Calculated properties

* RbK5As2 (space group P3m1): DFT-HSE06 (remark: doubtful: it includes the strain energy of another functional's geometry) formation enthalpy -0.36 eV per atom
* Ti6Pb2O (space group P-3m1): PBEsol+DMFT calculated energy gap 0.00 eV
* tetragonal Ag1 Ba4 Mg3 (space group P4/mmm), (110) surface plane, 14.8 Å film: DFT (LDA) (remark: doubtful: it includes the strain energy of another functional's geometry) surface formation energy 0.64 J/m^2
* rhombohedral Sc2 Se1 Te1 (space group R3m), I$_\text{Te}$, 14.3% I: DFT-r2SCAN lattice constant a 3.900 Å, lattice parameter c 20.74 Å, avg. dopant–NN distance (6 neighbors) 3.069 Å, volumetric strain based on volume per atom 0.411 %